crystal & system & functional & remark & shortest Si-Ni distance [Å] & shortest Si-Al distance [Å] & Bader charge of the Si solute [e] & expansion normal to the boundary, relative to the clean one [Å] \\
\hline
substitutional Si on the Ni site of the Σ9(221)[1-10] symmetric tilt grain boundary in CsCl-type NiAl & 4.06 solutes per nm² of boundary & r2SCAN & a lower structure may exist & 2.31 & 2.53 & -1.20 & 0.19 \\